{"formula": "ScZn2", "sg": "P-62m", "case": "neutral Zn vacancy (next to 3 Sc and 6 Zn), 27-atom cell", "xc": "HSE06", "mean density of states in a window of roughly ±0.4 eV centred on E_F [states/eV per atom]": 0.441}
{"formula": "Cu3GeO4", "sg": "Pmn21", "xc": "HSE12", "max. atomic spin moment m_s [Bohr magnetons]": 0.667}
{"formula": "Zr4BN3", "sg": "Pm-3m, No. 221", "case": "neutral N vacancy defect, 32-atom supercell", "xc": "HSE06", "mean density of states in a window of roughly ±0.4 eV centred on E_F [states/eV per atom]": 0.251}
{"formula": "TlCuHfS3", "sg": "Cmcm, No. 63", "xc": "r²SCAN", "computed minimum direct band gap [eV]": 1.068}